Simulation summary

an isolated pair of neutral Li and Be atoms, lowest electronic state found, spin-unrestricted / scalar-relativistic ωB97M-V (remark: unlike r2SCAN's) / net number of unpaired electrons at 0.1 Å: 1 / net number of unpaired electrons at 0.25 Å: 1 / net number of unpaired electrons at 0.3 Å: 1 / net number of unpaired electrons at 0.35 Å: 1 / net number of unpaired electrons at 1.1 Å: 1 / net number of unpaired electrons at 1.2 Å: 1
an isolated pair of neutral Cu and Xe atoms, lowest electronic state found, spin-unrestricted / scalar-relativistic r2SCAN / net number of unpaired electrons at 1.3 Å: 1 / net number of unpaired electrons at 1.4 Å: 1 / net number of unpaired electrons at 1.5 Å: 1 / net number of unpaired electrons at 1.6 Å: 1 / net number of unpaired electrons at 1.8 Å: 1 / net number of unpaired electrons at 2 Å: 1
an isolated pair of neutral Na and Xe atoms, lowest electronic state found, spin-unrestricted / scalar-relativistic r2SCAN / net number of unpaired electrons at 2.2 Å: 1 / net number of unpaired electrons at 2.4 Å: 1 / net number of unpaired electrons at 2.6 Å: 1 / net number of unpaired electrons at 2.8 Å: 1 / net number of unpaired electrons at 3 Å: 1 / net number of unpaired electrons at 3.25 Å: 1
an isolated pair of neutral Cs and Au atoms, lowest electronic state found, spin-unrestricted / scalar-relativistic r2SCAN / net number of unpaired electrons at 0.4 Å: 4 / net number of unpaired electrons at 0.45 Å: 4 / net number of unpaired electrons at 0.5 Å: 2 / net number of unpaired electrons at 0.6 Å: 4 / net number of unpaired electrons at 0.7 Å: 4 / net number of unpaired electrons at 0.8 Å: 4
an isolated pair of neutral Mg and Si atoms, lowest electronic state found, spin-unrestricted / scalar-relativistic ωB97M-V (remark: unlike r2SCAN's) / net number of unpaired electrons at 0.15 Å: 0.00 / net number of unpaired electrons at 0.8 Å: 0.00
an isolated pair of neutral H and Cs atoms, lowest electronic state found, spin-unrestricted / scalar-relativistic CCSD(T) (remark: unlike r2SCAN's) / net number of unpaired electrons at 0.2 Å: 0.00
an isolated pair of neutral Ga and I atoms, lowest electronic state found, spin-unrestricted / scalar-relativistic ωB97M-V (remark: unlike r2SCAN's) / net number of unpaired electrons at 0.6 Å: 2
Cl–Xe pair (neutral atoms, isolated), lowest state identified, spin-unrestricted SCF / scalar-relativistic Hartree-Fock (remark: unlike r2SCAN's) / net number of unpaired electrons at 0.25 Å: 5 / net number of unpaired electrons at 0.4 Å: 3 / net number of unpaired electrons at 0.45 Å: 3
He–Sc pair (neutral atoms, isolated), lowest state identified, spin-unrestricted SCF / scalar-relativistic r2SCAN (remark: spin-contaminated, so the true ground state's may differ) / net number of unpaired electrons at 1.2 Å: 1 / net number of unpaired electrons at 1.3 Å: 1 / net number of unpaired electrons at 1.4 Å: 1 / net number of unpaired electrons at 1.5 Å: 1 / net number of unpaired electrons at 1.6 Å: 1 / net number of unpaired electrons at 1.8 Å: 1
an isolated pair of neutral H and Mn atoms, lowest electronic state found, spin-unrestricted / scalar-relativistic r2SCAN / net number of unpaired electrons at 0.6 Å: 4 / net number of unpaired electrons at 0.7 Å: 4 / net number of unpaired electrons at 0.8 Å: 4 / net number of unpaired electrons at 0.9 Å: 4 / net number of unpaired electrons at 1 Å: 4 / net number of unpaired electrons at 1.1 Å: 4
an isolated pair of neutral Ru and Pd atoms, lowest electronic state found, spin-unrestricted / scalar-relativistic Hartree-Fock (remark: unlike r2SCAN's) / net number of unpaired electrons at 0.45 Å: 4 / net number of unpaired electrons at 0.6 Å: 4 / net number of unpaired electrons at 0.7 Å: 4 / net number of unpaired electrons at 0.8 Å: 4 / net number of unpaired electrons at 1 Å: 4
Br–Xe pair (neutral atoms, isolated), lowest state identified, spin-unrestricted SCF / scalar-relativistic r2SCAN / net number of unpaired electrons at 2.2 Å: 1 / net number of unpaired electrons at 2.4 Å: 1 / net number of unpaired electrons at 2.6 Å: 1 / net number of unpaired electrons at 2.8 Å: 1 / net number of unpaired electrons at 3 Å: 1
Te–Ba pair (neutral atoms, isolated), lowest state identified, spin-unrestricted SCF / scalar-relativistic LDA (remark: unlike r2SCAN's) / net number of unpaired electrons at 0.6 Å: 4
V–Tl pair (neutral atoms, isolated), lowest state identified, spin-unrestricted SCF / scalar-relativistic Hartree-Fock (remark: unlike r2SCAN's) / net number of unpaired electrons at 0.4 Å: 2 / net number of unpaired electrons at 1 Å: 4 / net number of unpaired electrons at 1.2 Å: 6 / net number of unpaired electrons at 1.4 Å: 6 / net number of unpaired electrons at 1.5 Å: 6 / net number of unpaired electrons at 1.6 Å: 6
Si–Re pair (neutral atoms, isolated), lowest state identified, spin-unrestricted SCF / scalar-relativistic Hartree-Fock (remark: unlike r2SCAN's) / net number of unpaired electrons at 1.2 Å: 3
Nb–Te pair (neutral atoms, isolated), lowest state identified, spin-unrestricted SCF / scalar-relativistic r2SCAN / net number of unpaired electrons at 1.4 Å: 3 / net number of unpaired electrons at 1.5 Å: 3 / net number of unpaired electrons at 1.6 Å: 3 / net number of unpaired electrons at 1.8 Å: 3 / net number of unpaired electrons at 2 Å: 3 / net number of unpaired electrons at 2.2 Å: 3
Mn–Fe pair (neutral atoms, isolated), lowest state identified, spin-unrestricted SCF / scalar-relativistic Hartree-Fock (remark: unlike r2SCAN's) / net number of unpaired electrons at 0.5 Å: 3 / net number of unpaired electrons at 1.2 Å: 1 / net number of unpaired electrons at 1.3 Å: 1 / net number of unpaired electrons at 1.8 Å: 9 / net number of unpaired electrons at 2 Å: 3 / net number of unpaired electrons at 2.2 Å: 11
Ar–Sb pair (neutral atoms, isolated), lowest state identified, spin-unrestricted SCF / scalar-relativistic r2SCAN / net number of unpaired electrons at 1.2 Å: 1 / net number of unpaired electrons at 1.3 Å: 1 / net number of unpaired electrons at 1.4 Å: 1 / net number of unpaired electrons at 1.5 Å: 1 / net number of unpaired electrons at 1.6 Å: 1 / net number of unpaired electrons at 1.8 Å: 1
P–Xe pair (neutral atoms, isolated), lowest state identified, spin-unrestricted SCF / scalar-relativistic ωB97M-V (remark: unlike r2SCAN's) / net number of unpaired electrons at 2.6 Å: 1
Hf–Re pair (neutral atoms, isolated), lowest state identified, spin-unrestricted SCF / scalar-relativistic r2SCAN (remark: spin-contaminated, so the true ground state's may differ) / net number of unpaired electrons at 0.45 Å: 1 / net number of unpaired electrons at 0.5 Å: 1 / net number of unpaired electrons at 2 Å: 1
Be–Rb pair (neutral atoms, isolated), lowest state identified, spin-unrestricted SCF / scalar-relativistic CCSD(T) (remark: unlike r2SCAN's) / net number of unpaired electrons at 0.8 Å: 1 / net number of unpaired electrons at 1.1 Å: 1 / net number of unpaired electrons at 1.2 Å: 1 / net number of unpaired electrons at 1.3 Å: 1 / net number of unpaired electrons at 1.4 Å: 1 / net number of unpaired electrons at 1.5 Å: 1
Se–Pb pair (neutral atoms, isolated), lowest state identified, spin-unrestricted SCF / scalar-relativistic LDA (remark: unlike r2SCAN's) / net number of unpaired electrons at 0.5 Å: 2 / net number of unpaired electrons at 0.6 Å: 0.00
an isolated pair of neutral Rb atoms, lowest electronic state found, spin-unrestricted / scalar-relativistic r2SCAN / net number of unpaired electrons at 0.3 Å: 2 / net number of unpaired electrons at 0.35 Å: 2 / net number of unpaired electrons at 0.4 Å: 2 / net number of unpaired electrons at 0.45 Å: 2 / net number of unpaired electrons at 0.5 Å: 0.00 / net number of unpaired electrons at 0.6 Å: 0.00
an isolated pair of neutral He and Ti atoms, lowest electronic state found, spin-unrestricted / scalar-relativistic LDA (remark: unlike r2SCAN's) / net number of unpaired electrons at 0.25 Å: 2 / net number of unpaired electrons at 0.3 Å: 2 / net number of unpaired electrons at 0.35 Å: 2 / net number of unpaired electrons at 1.1 Å: 2 / net number of unpaired electrons at 1.2 Å: 2